Crystal  Symmetry  Case  Theory  Remark  Average lattice thermal conductivity at 198 K (BTE, r2SCAN) with the atomic mass of one element changed [W m⁻¹ K⁻¹]  Largest principal value of the r2SCAN BTE lattice thermal conductivity tensor at 198 K with the mass of one element artificially altered [W m⁻¹ K⁻¹]  Lattice thermal conductivity along the least conductive direction at 198 K (BTE, r2SCAN, one element's atomic mass modified) [W m⁻¹ K⁻¹]  Lattice thermal conductivity anisotropy κ_max/κ_min at 198 K with one element's mass changed (BTE, r2SCAN)  Isotopically pure average lattice thermal conductivity at 198 K (r2SCAN, BTE, one element's mass changed) [W m⁻¹ K⁻¹]  Lattice thermal conductivity along the a axis at 198 K from the Boltzmann transport equation in r2SCAN with the atomic mass of one element changed [W m⁻¹ K⁻¹]
YCrB4  Pbam  temperature: 198, mass of: B, mass: 70.0  Boltzmann equation in r2SCAN, with B's mass set to 70  without scattering by electrons or spins  34.41  38.75  31.88  1.22  45.86  38.75